Calculated properties

According to r²SCAN+SOC, the (010) face of Ta<sub>5</sub>Sn intermetallic in Cmmm (13.7 Å thin film) has a DOS near E<sub>F</sub> (about ±0.2 eV) of 0.896 states/eV per atom. At the DFT (r2SCAN) level, K<sub>4</sub>Ba<sub>4</sub>Hg<sub>4</sub>BiSb<sub>3</sub> in P-43m shows a volume per atom of 36.2 Å³ per atom. According to MS1, a La atom occupying a Sc lattice site in Sc<sub>2</sub>Pd<sub>5</sub>Al intermetallic in Pbam (1-in-8 replacement) has a DOS near E<sub>F</sub> (about ±0.4 eV) of 0.470 states/eV per atom. According to MACE-MPA-0 (machine-learned potential), a neutral Ru-site vacancy in niobium ruthenium silicide (Nb<sub>2</sub>RuSi<sub>2</sub>) in C2/m (30-atom supercell, referenced to the pure elements) (remark: doubtful: it relaxed to a cell whose proportions differ from the given one's by over 8%) has an E<sub>f</sub> of 2.04 eV. According to DFT (r2SCAN), a neutral W-on-Ta antisite defect (next to 9 Ta and 5 W) in Ta<sub>4</sub>W<sub>3</sub> intermetallic in I4/mmm (supercell of 35 atoms) has an average outward relaxation of the first-neighbor shell around the defect of -0.014 angstrom and a largest displacement of a host atom of 0.030 angstrom. According to hybrid DFT (HSE06), In5GaSb6 in Pmm2 has a calculated largest energy gap near the Fermi level of 0.295 eV and a calculated HOMO-LUMO gap of 0.295 eV. According to hybrid DFT (HSE06), SrO (strontium monoxide) in P4<sub>2</sub>/mnm (remark: doubtful: two programs disagree under PBEsol) has a lattice constant a of 6.684 angstrom. According to rev-vdW-DF2, Ti<sub>6</sub>SiC<sub>2</sub>F<sub>6</sub> in P-31m has a volume per atom of 12.3 Å³ per atom. At the DFT (r2SCAN) level, the (010) surface of BaFeN3 in C2/m (8.9 Å film) (remark: doubtful: the k-mesh, or the interpolation on it, may be too coarse) shows an E<sub>vac</sub> − E<sub>F</sub> of 2.42 eV. At the DFT-PBEsol level, the (101) face of ScNi<sub>2</sub>Cu<sub>4</sub> intermetallic in I4/mmm (11.2 Å thin film) shows a calculated VBM–CBM gap of 0.00 eV. At the vdW-DF2 level, a (110)-oriented film of manganese rhodium telluride (MnRhTe) (~11 Å thick, indexed on the ordered crystal's axes, outermost Mn replaced by Cd) shows a DOS near E<sub>F</sub> (about ±0.2 eV) of 0.527 states/eV per atom, a degree of spin polarisation around E<sub>F</sub> of 58.69 % and a maximum local spin moment of 3.537 μB. At the r²SCAN+SOC level, the (001) face of ThTlTe<sub>2</sub>Br in P2<sub>1</sub>/m (9.1 Å thin film) shows a calculated VBM–CBM gap of 2.03 eV. At the PBEsol+SOC level, Fe<sub>2</sub>Ir<sub>2</sub>Rh<sub>2</sub>Pt<sub>3</sub> intermetallic in Cm (remark: not the ground state) shows a magnetic moment per atom of 0.68 Bohr magnetons per atom. According to HSE06+D3(BJ), Ta<sub>3</sub>MoS<sub>7</sub>Se in R3m has a DOS near E<sub>F</sub> (about ±0.4 eV) of 0.422 states/eV per atom. According to DFT (r2SCAN), LaPtGeSi in P21/m has a ΔE<sub>f</sub> of -1.11 eV/atom. According to BEEF-vdW, zirconium tin oxide (Zr<sub>6</sub>Sn<sub>2</sub>O) in P4/mnc has a DOS near E<sub>F</sub> (about ±0.4 eV) of 0.715 states/eV per atom.